Calculated properties

We ran rev-vdW-DF2//r2SCAN+rVV10 on the reaction 1/2 H2(g) → H(surface) on initially bare Cu(100), after adsorbing 11.8 H per nm² (1.01 nm² cell) (remark: r2SCAN+rVV10 missed its lab check) and found that its coverage-averaged reaction energy, 0 → this coverage is -0.12 eV and its mean ΔE_rxn from 7.9 nm⁻² up to this coverage is -0.09 eV.

We ran HSE06//r2SCAN+rVV10 on the reaction HF(g) → F(surface) + 1/2 H2(g) on monolayer MoS2, after adsorbing 2.9 F per nm² (1.40 nm² cell) (remark: not checked against measurements; a rebuilt layer, which a real surface needn't reach) and found that its coverage-averaged reaction energy, 0 → this coverage is 1.94 eV.

When the reaction 1/2 S2(g) → S(surface) on initially bare Ni(100), after adsorbing 8.3 S per nm² (0.96 nm² cell) is calculated with rev-vdW-DF2//r2SCAN+rVV10 (remark: r2SCAN+rVV10 missed its lab check; its electronic state is in doubt), the coverage-averaged reaction energy, 0 → this coverage is -3.14 eV and the mean ΔE_rxn from 4.2 nm⁻² up to this coverage is -2.73 eV.

We ran r2SCAN+rVV10 on the reaction O(surface) + 2 HF(g) → 2 F(surface) + H2O(g) on α-Al2O3(0001) (initially bare) after replacement of 5.1 O/nm² with 2 F per O (surface unit cell of 1.37 nm²) (remark: not checked against measurements) and found that its coverage-averaged reaction energy, 0 → this coverage is -2.65 eV and its mean ΔE_rxn from 2.9 nm⁻² up to this coverage is -2.24 eV.

When the reaction OH(surface) + HBr(g) → Br(surface) + H2O(g) on hydroxylated monoclinic HfO2(001) surface bearing 7.6 bridging OH/nm², after 0.9 OH/nm² were substituted by Br (surface unit cell of 1.05 nm²) is calculated with RPBE//r2SCAN+rVV10 (remark: not checked against measurements), the coverage-averaged reaction energy, 0 → this coverage is -0.23 eV.

We ran RPBE//r2SCAN+rVV10 on the reaction 1/2 O2(g) → O(surface) on Ru(10-10) + 6.5 O/nm² (adsorbed on the bare surface) (surface unit cell of 0.92 nm²) (remark: r2SCAN+rVV10 missed its lab check; r2SCAN+rVV10's magnetism here may be an artefact) and found that its coverage-averaged reaction energy, 0 → this coverage is -2.30 eV and its mean ΔE_rxn from 4.4 nm⁻² up to this coverage is -2.05 eV.

We ran RPBE//r2SCAN+rVV10 on the reaction H(g) → H(surface) on surface formed by adsorbing H atoms on bare amorphous InGaZnO4 at an areal density of 3.4 nm⁻² (surface unit cell of 1.16 nm²) (remark: not checked against measurements; a rebuilt layer, which a real surface needn't reach; one patch of a glass that a learned potential made) and found that its coverage-averaged reaction energy, 0 → this coverage is -2.99 eV.

We ran rev-vdW-DF2//r2SCAN+rVV10 on the reaction HI(g) → I(surface) + 1/2 H2(g) on Pt(111) + 3.7 I/nm² (adsorbed on the bare surface) (surface unit cell of 0.80 nm²) (remark: r2SCAN+rVV10 missed its lab check; r2SCAN+rVV10's magnetism here may be an artefact) and found that its coverage-averaged reaction energy, 0 → this coverage is -1.69 eV.

We ran RPBE//r2SCAN+rVV10 on the reaction H2S(g) → S(surface) + H2(g) on initially bare Ir(111), after adsorbing 3.9 S per nm² (0.76 nm² cell) (remark: r2SCAN+rVV10 missed its lab check) and found that its coverage-averaged reaction energy, 0 → this coverage is -1.72 eV.

When the reaction O(surface) + Br2(g) → 2 Br(surface) + 1/2 O2(g) on initially clean monoclinic ZrO2(-111) with 3.0 × 10¹⁴ O atoms per cm² replaced, each by 2 Br atoms (surface unit cell of 1.33 nm²) is calculated with RPBE//r2SCAN+rVV10 (remark: not checked against measurements), the coverage-averaged reaction energy, 0 → this coverage is 0.65 eV.

We ran RPBE//r2SCAN+rVV10 on the reaction 1/2 Cl2(g) → Cl(surface) on Cl adsorbed on clean Ge(100)-p(2×2) with tilted dimers, 6.3 atoms/nm² (surface unit cell of 1.28 nm²) (remark: r2SCAN+rVV10 missed its lab check on metals) and found that its coverage-averaged reaction energy, 0 → this coverage is -1.74 eV and its mean ΔE_rxn from 4.7 nm⁻² up to this coverage is -1.64 eV.

When the reaction Cl(g) → Cl(surface) on Si(111), each top Si atom capped by one Cl, after adsorption of 1.7 Cl nm⁻² (surface unit cell of 1.15 nm²) is calculated with rev-vdW-DF2//r2SCAN+rVV10 (remark: r2SCAN+rVV10 missed its lab check on metals; a rebuilt layer, which a real surface needn't reach), the coverage-averaged reaction energy, 0 → this coverage is -1.83 eV.

When the reaction HCl(g) → Cl(surface) + 1/2 H2(g) on Cl-adsorbed NiSi(010) (10.6 atoms/nm² on the bare surface, Pnma setting with b shortest) (surface unit cell of 1.13 nm²) is calculated with rev-vdW-DF2//r2SCAN+rVV10 (remark: not checked against measurements; a rebuilt layer, which a real surface needn't reach; the starting surface has a lower form), the coverage-averaged reaction energy, 0 → this coverage is -0.99 eV.

When the reaction O(surface) + H2S(g) → S(surface) + H2O(g) on initially bare bixbyite In2O3(111), after replacing 6.8 O per nm² by S (surface unit cell of 1.78 nm²) is calculated with RPBE//r2SCAN+rVV10 (remark: not checked against measurements), the coverage-averaged reaction energy, 0 → this coverage is -0.69 eV and the mean ΔE_rxn from 5.1 nm⁻² up to this coverage is -0.20 eV.

We ran RPBE//r2SCAN+rVV10 on the reaction N(surface) + 3 HCl(g) → 3 Cl(surface) + NH3(g) on formerly bare GaN(10-10) after exchanging 1.0 N per nm² for Cl at 3 Cl per N (surface unit cell of 0.99 nm²) (remark: not checked against measurements) and found that its coverage-averaged reaction energy, 0 → this coverage is -3.48 eV.

We ran r2SCAN+rVV10 on the reaction NH3(g) → N(surface) + 3/2 H2(g) on Mo(100) + 7.6 N/nm² (adsorbed on the bare surface) (surface unit cell of 0.79 nm²) (remark: this method missed its lab check; r2SCAN+rVV10's magnetism here may be an artefact) and found that its coverage-averaged reaction energy, 0 → this coverage is -1.22 eV.

When the reaction O(surface) + 2 HF(g) → 2 F(surface) + H2O(g) on rearranged form of bare β-Ga2O3(010), after replacing 5.1 O per nm² by 2 F each (1.37 nm² cell) is calculated with rev-vdW-DF2//r2SCAN+rVV10 (remark: not checked against measurements; a rebuilt layer, which a real surface needn't reach), the coverage-averaged reaction energy, 0 → this coverage is -1.83 eV and the mean ΔE_rxn from 2.9 nm⁻² up to this coverage is -1.78 eV.

When the reaction O(surface) + Br2(g) → 2 Br(surface) + 1/2 O2(g) on formerly bare MgO(100) after exchanging 2.8 O per nm² for Br at 2 Br per O (surface unit cell of 1.41 nm²) is calculated with HSE06//r2SCAN+rVV10 (remark: not checked against measurements; a rebuilt layer, which a real surface needn't reach), the coverage-averaged reaction energy, 0 → this coverage is 0.63 eV.

We ran r2SCAN+rVV10 on the reaction HCl(g) → Cl(surface) + 1/2 H2(g) on InP (110) surface, bare before adsorption, with 10.9 × 10¹⁴ Cl atoms/cm² adsorbed (surface unit cell of 1.47 nm²) (remark: this method missed its lab check on metals; a rebuilt layer, which a real surface needn't reach) and found that its coverage-averaged reaction energy, 0 → this coverage is -0.76 eV.

We ran HSE06//r2SCAN+rVV10 on the reaction 1/2 F2(g) → F(surface) on clean C(100)-(2×1) surface of diamond, with symmetric dimers, after uptake of 23.7 F atoms/nm² (surface unit cell of 1.01 nm²) (remark: r2SCAN+rVV10 missed its lab check on metals; a rebuilt layer, which a real surface needn't reach; r2SCAN+rVV10's magnetism here may be an artefact) and found that its coverage-averaged reaction energy, 0 → this coverage is -3.03 eV and its mean ΔE_rxn from 19.8 nm⁻² up to this coverage is -3.06 eV.

We ran RPBE//r2SCAN+rVV10 on the reaction OH(surface) + 1/2 Br2(g) → Br(surface) + 1/2 O2(g) + 1/2 H2(g) on hydroxylated (0001) surface of wurtzite ZnO with 5.6 nm⁻² bridging OH, after Br-for-OH exchange of 5.5 nm⁻² (surface unit cell of 1.08 nm²) (remark: not checked against measurements; the polar slab has an unscreened field) and found that its coverage-averaged reaction energy, 0 → this coverage is 0.85 eV.

We ran r2SCAN+rVV10 on the reaction 1/2 Cl2(g) → Cl(surface) on Ag(100) + 9.0 Cl/nm² (adsorbed on the bare surface) (surface unit cell of 1.33 nm²) (remark: this method missed its lab check; a rebuilt layer, which a real surface needn't reach) and found that its coverage-averaged reaction energy, 0 → this coverage is -1.76 eV and its mean ΔE_rxn from 6.0 nm⁻² up to this coverage is -1.02 eV.

We ran r2SCAN+rVV10 on the reaction 1/2 Cl2(g) → Cl(surface) on initially bare Al(110), after adsorbing 6.7 Cl per nm² (0.90 nm² cell) (remark: this method missed its lab check) and found that its coverage-averaged reaction energy, 0 → this coverage is -2.49 eV and its mean ΔE_rxn from 4.4 nm⁻² up to this coverage is -2.46 eV.

When the reaction 1/2 Cl2(g) → Cl(surface) on Pd(110) + 2.3 Cl/nm² (adsorbed on the bare surface) (surface unit cell of 0.86 nm²) is calculated with r2SCAN+rVV10 (remark: this method missed its lab check; its electronic state is in doubt; r2SCAN+rVV10's magnetism here may be an artefact), the coverage-averaged reaction energy, 0 → this coverage is -2.19 eV and the mean ΔE_rxn from 1.2 nm⁻² up to this coverage is -2.18 eV.